Simulation summary

When a Si atom (bonded to 2 Si and 2 Ti of the surface) of reacted SiI4 (split into Si (on Si and Ti) and 4 × I (on Ti)) on bare, unpassivated (001) surface of the C54 polymorph of TiSi2 (θ = 0.64 nm⁻²) is calculated with PBEsol ΔSCF on r2SCAN+rVV10 geometries (remark: not checked against measurements; the thin slab distorts; the surface is metastable, as it has a lower form; other products may be lower), the core-level Si 2p3/2 binding-energy shift (relative to Si bonded to 4 I in gaseous SiI4, after adding the adsorbate-free surface's work function) is -6.34 eV.

We ran r2SCAN+rVV10 on a single Mo atom adsorbed at a close-packed step of Pd(100) (remark: this method missed its lab check on metal adatoms; the adatom is metastable, as it's lower once it enters or rearranges the surface; the slab's magnetism may be an artefact) and found that its adsorption energy at the step's foot, from the free atom (negative if bound) is -4.996 eV.

When Pt on the In site in rhombohedral IGZO (ZnInGaO4) (R3m) (ordered host, 1×10²⁰ defects per cm³ in charge state +1, excluding free-carrier scattering) is calculated with r2SCAN + T-matrix and Boltzmann transport (remark: this method missed its lab check on dopants that give free carriers; the defect's scattering is probably a little low; the real, disordered material conducts heat much less well), the mean phonon-defect scattering rate from the force-constant change alone (0.5 THz) is 0.0090 ns⁻¹, the mean phonon-defect scattering rate from the force-constant change alone (1 THz) is 0.14 ns⁻¹ and the mean phonon-defect scattering rate from the force-constant change alone (1.5 THz) is 0.81 ns⁻¹.

When C2H2* → CHC* + H* on a RuSi(110) slab (CsCl type, Ru/Si-terminated) with a preadsorbed Si coverage of 14.4 nm⁻² (simulation cell of 0.97 nm² in the surface plane) is calculated with rev-vdW-DF2 (remark: this method missed its lab check on clean surfaces' barriers; the surface itself rearranges; an adsorbed state may be short-lived; the barrier may be too high, as the path starts above the reactants' lowest state; the barrier may be too low, as DFT didn't follow the whole path), the activation barrier from the adsorbed reactant is 1.84 eV.

We ran HISS on O-site Cl in amorphous Ga-Zn mixed oxide ([Ga]:[Zn] = 2:1) (O site, originally CN = 3 with r(O–Ga) = 1.83, 1.84 Å and r(O–Zn) = 2.02 Å) (remark: a learned potential made the glass; not checked against measurements; one site in one model; includes a lasting rearrangement of the glass) and found that its Fermi level, counted upwards from the conduction band minimum, at which the ion takes two electrons and parts into a neutral O vacancy and a distant ion (charge +1) is -0.19 eV.

We ran B2GP-PLYP-D3(BJ)//ωB97X-D3(BJ) on the gas-phase dissociative ionization e⁻ + Co(CO)2(NO)(py) → Co(CO)(NO)(py)⁺ + CO + 2 e⁻ (py: pyridine) (remark: not checked against measurements) and found that its thermochemical threshold energy at 0 K is 7.81 eV.

We ran HSE06 on r2SCAN geometries on a Ga atom (bonded to 4 O; 3.86 Å from the defect) at an O vacancy holding one H (charge -1; as H on metal; the missing O was bonded to 1 Ga and 3 Zn; nearest metals Zn at 1.7 Å, Ga at 1.7 Å, Zn at 1.8 Å, Zn at 2.1 Å and Zn at 3.7 Å) in amorphous gallium-zinc oxide (1:1 Ga:Zn) (remark: such values missed their lab check; a learned potential made the glass; it may ionize in a larger cell; metals trap two of the electrons) and found that its quadrupole coupling C_Q of ⁷¹Ga is -19.6 MHz.

When Ag on Ni's site in Ni3Si (Pm-3m) (rich limits set by the pure elements or spontaneous vacancies, ignoring other compounds) is calculated with optB86b-vdW on r2SCAN geometries (remark: not checked against measurements), the solution energy (Ni-rich, Ag from bulk Ag) is 1.76 eV and the solution energy (Si-rich, Ag from bulk Ag) is 1.15 eV.

We ran DD-PBE0 on HSE06 geometries on the C-Mg pair (C_O–Mg_Ga) in β-gallium sesquioxide (charge +2, spin 1/2, on the O site with 3 Ga at a mean 1.91 Å and the Ga site with 6 O at a mean 2.00 Å, about C1 symmetry, nucleus: O with 1 C at 1.37 Å and 2 Ga at 1.94 to 2.19 Å, 1.37 Å from the atom with the most spin) and found that its isotropic ¹⁷O hyperfine coupling a is -8.68 MHz, its axial ¹⁷O hyperfine coupling b (A∥ = a + 2b) is -15.1 MHz, its quadrupole coupling eQVzz/h of ¹⁷O is -6.89 MHz and its net spin on the atom (in its Voronoi cell) is 0.082 electrons.

When gaseous CrO2Me2 (name: dimethyldioxochromium) is calculated with G0W0@ωB97X-D3(BJ)//ωB97X-D3(BJ) (remark: not checked against measurements), the binding energy of occupied level 1 (counted from the highest, with levels of like energy grouped) is 11.1 eV, the binding energy of occupied level 2 (counted from the highest, with levels of like energy grouped) is 11.3 eV, the binding energy of occupied level 3 (counted from the highest, with levels of like energy grouped) is 11.5 eV, the binding energy of occupied level 4 (counted from the highest, with levels of like energy grouped) is 12.8 eV, the binding energy of occupied level 5 (counted from the highest, with levels of like energy grouped) is 13.1 eV and the binding energy of occupied level 6 (counted from the highest, with levels of like energy grouped) is 13.9 eV.

We ran B3LYP-D4/C-PCM on the third intermediate in the aqueous cleavage of the Si-O bond of SiF3-OSi(OSiH3)3 (a cluster model of SiO2) by water (helped by H3PO4) (3 further explicit waters, etchant at 1 mol/L, associative path; at this point: adduct) (remark: a structure keeps a stray imaginary mode) and found that its Si-O distance (bond to the leaving group) is 1.875 Å.

When Pd vacancy hopping in hexagonal dipalladium silicide (Pd2Si) (P-62m) (self-diffusion) is calculated with r²SCAN (remark: not checked against measurements; activation energies built on it missed their lab check), the migration barrier (in all three dimensions) is 0.90 eV.